Simulation summary

formula; system; functional; remark; result
substrate-free Hf0.5Zr0.5O2 film 6 cation layers thick, cut parallel to the (010) plane of the monoclinic P21/c crystal; Hf and Zr in alternate planes, with 1 HCl taken up on each face per 27 Å² cell; r2SCAN+rVV10; "not checked against measurements; sensitive to the arrangement of H"; "mean bond length of OH bound to 2 cations (at the face with the lower vacuum level) 2.13 Å; mean Bader charge of OH bound to 2 cations (at the face with the lower vacuum level) -0.67 e"
a free-standing (111) film of 5 cation layers cut from non-polar orthorhombic (Pbcn) ZrO2; indexed on a 5.0 × 5.6 × 5.2 Å cell, with 1 HF taken up on each face per 48 Å² cell; r2SCAN+rVV10; "not checked against measurements; the Pbcn crystal isn't quite a minimum; it may have no barrier to the lower form; only metastable"; "mean bond length of OH bound to 2 cations (at the surface) 2.17 Å; mean Bader charge of OH bound to 2 cations (at the surface) -0.68 e"
substrate-free HfO2 film 6 cation layers thick, cut parallel to the (100) plane of the antipolar Pbca crystal; indexed on a 10.0 × 5.2 × 5.0 Å cell, with 1 H2O taken up on each face per 26 Å² cell; r2SCAN+rVV10; not checked against measurements; "mean bond length of OH bound to 2 cations (at the surface) 2.09 Å; mean Bader charge of OH bound to 2 cations (at the surface) -0.66 e"